DFT results

DFT-PBEsol run on WO2 (Pbcn), in the unit cell of TiO2 finished: calculated VBM–CBM gap = 0.00 eV
PBEsol+DMFT run on GdCuO3 (R-3c) (remark: 4f levels left out) finished: calculated VBM–CBM gap = 0.00 eV
HISS run on PdNi7Ge4 (P-3m1) finished: calculated VBM–CBM gap = 0.00 eV
DFT (LDA) run on PSeCl (P2_1/m) finished: calculated VBM–CBM gap = 0.54 eV